{"compound": "V4Fe5Ga", "space_group": "P4/mmm", "method": "r2SCAN", "closest V–Fe contact distance [Å]": 2.46, "closest Fe–Ga contact distance [Å]": 2.55}
{"compound": "Pr4N2Te3", "space_group": "Pnma", "method": "r2SCAN+rVV10", "m_e* (DOS) [m₀]": 1.4, "electron effective density of states (Nc) at 300 K [cm⁻³]": 4e+19, "energy separation between the two lowest conduction bands [eV]": 0.00, "hole mass [m₀]": 0.57, "hole density-of-states effective mass [m₀]": 1.1, "N_V (300 K) [cm⁻³]": 2.9e+19}
{"compound": "Nb₃GeC", "space_group": "Cmcm", "method": "r2SCAN", "ħω_p (intraband, unscreened) [eV]": 3.51, "lowest unscreened intraband plasma energy over electric-field directions [eV]": 2.79, "lowest plasmon frequency [eV]": 20.58, "solar absorptance of an opaque sample [%]": 42, "T_vis of a 10 nm film [%]": 21, "spectral width of the hyperbolic regime [eV]": 0.00}
{"compound": "Co6AlGe", "space_group": "P4/mmm", "method": "r2SCAN", "per-atom electron population of the occupied Co(3d) states": 7.8, "E_F-referenced center of mass of the occupied Co 3d partial DOS [eV]": -2.74, "per-atom electron population of the occupied Al(3p) states": 2.6, "E_F-referenced center of mass of the occupied Al 3p partial DOS [eV]": -4.36, "per-atom electron population of the occupied Ge(4s) states": 1.5, "E_F-referenced center of mass of the occupied Ge 4s partial DOS [eV]": -10.14}
{"compound": "BaYAgS3", "space_group": "C2/m", "method": "r2SCAN+SOC", "valence-band spin-splitting energy [meV]": 0.00, "VB spin-splitting coefficient α [eV Å]": 0.00, "spin splitting of the conduction band [meV]": 0.00, "k-linear conduction-band spin-splitting coefficient [eV Å]": 0.00}
{"compound": "Fr2InBr5", "space_group": "I4mm", "method": "r2SCAN+SOC", "valence-band spin-splitting energy [meV]": 18, "VB spin-splitting coefficient α [eV Å]": 0.09, "spin splitting of the conduction band [meV]": 0.00}
{"compound": "Hf₃Ru₃GeAs₂", "space_group": "P6̄2m", "method": "r2SCAN", "avg. Im ε_inter for λ from 800 to 2500 nm": 22}
{"compound": "FeNi₄Rh", "space_group": "Amm2", "method": "r2SCAN", "heat of formation [eV/atom]": -0.06}